DFT results

crystal, space group, functional, V/N [A^3/atom]
La1 N1 Pt1, P4₂/mmc, DFT-r2SCAN, 18.4